Simulation summary

a Ca7Ga3N2(021) slab [No. 65] was studied in DFT (PBEsol), where its specific surface energy equals 0.75 J m⁻².
Within RPBE, a Mn3Co4Ge(110) slab [No. 139] is found to have a specific surface energy of 2.07 J m⁻².
NiFeV4O12 [P-1] was studied in DFT (r2SCAN), where its compression modulus equals 60 GPa.
Cd2SiS4 [No. 121] was studied in DFT (r2SCAN), where its modulus of rigidity equals 15 GPa and its E-modulus equals 41 GPa.
TaV3C [No. 62] was studied in DFT (r2SCAN), where its V/N equals 12.1 A^3/atom.
Within DFT (r2SCAN), Mn7Ru3 [No. 4] is found to have a modulus of rigidity of 69 GPa and an E-modulus of 176 GPa.
vanadium monotelluride (VTe) [No. 129] was studied in hybrid DFT (HSE06), where its theoretical minimum direct band gap equals 0.74 eV.
Within r2SCAN+rVV10, YAuTe2 [No. 156] is found to have a crystallographic density Dx of 7.40 g/cm³, a formation energy with respect to competing phases of 120 meV/atom and an atomisation energy per atom of 4.24 eV/atom.